With ωB97M-V/C-PCM//B3LYP-D4, we obtain for aqueous-phase silicon–nitrogen bond hydrolysis assisted by HF in silicon nitride modeled as the Si(NH2)2(OH)-NHSiH3 cluster (with 3 extra explicit water molecules and 1 M etchant, via an associative route) (remark: this method missed its lab check) a G(TS4) − G(separated reactants) for Si-N cleavage at 25 °C of -0.4 kJ mol⁻¹ and a Gibbs free energy change from the separated reactants to the product complex at 25 °C of -68.2 kJ mol⁻¹.
Calculations on the aqueous cleavage of the Si-O bond of SiF3-OSiH3 (a cluster model of SiO2) by NH3 (3 further explicit waters, etchant at 1 mol/L, associative path) with DLPNO-CCSD(T)/CBS//B3LYP-D4 plus ωB97M-V/SMD solvation (remark: this method missed its lab check) yield a G(TS4) − G(separated reactants) for Si-O cleavage at 25 °C of 32.4 kJ mol⁻¹ and a Gibbs free energy change from the separated reactants to the product complex at 25 °C of 14.1 kJ mol⁻¹.
With ωB97M-V/SMD//B3LYP-D4, we obtain for F⁻-induced B–N bond scission in the SiBN model cluster B(OH)2-NHSiH3 in water (with 3 extra explicit water molecules and 1 M etchant, via an associative route) (remark: this method missed its lab check) a G(TS4) − G(separated reactants) for B-N cleavage at 25 °C of 67.3 kJ mol⁻¹ and a Gibbs free energy change from the separated reactants to the product complex at 25 °C of 11.1 kJ mol⁻¹.
Calculations on Si-N bond breaking by H2O, with assistance from H3PO4, in the water-solvated Si(NH2)3-N(CH3)SiH3 cluster model of SiCN (with 3 extra explicit water molecules and 1 M etchant, via an associative route) with ωB97M-V/SMD//B3LYP-D4 (remark: this method missed its lab check) yield a G(TS4) − G(separated reactants) for Si–O bond formation at 25 °C of -12.1 kJ mol⁻¹, a free energy ΔG of the fourth reaction intermediate referenced to infinitely separated reactants (adduct, 25 °C) of -42.1 kJ mol⁻¹, a ΔG for forming the fifth intermediate, an adduct, from the separate reactants at 25 °C of -100.8 kJ mol⁻¹, a G(TS6, Si-O breaking) − G(separated reactants) at 25 °C of -23.5 kJ mol⁻¹, a Gibbs free energy change ΔG from the free reactants to the 6th intermediate (adduct) at 25 °C of -38.6 kJ mol⁻¹ and a Gibbs free energy of intermediate 7 (adduct) relative to the separated reactants at 25 °C of -59.5 kJ mol⁻¹.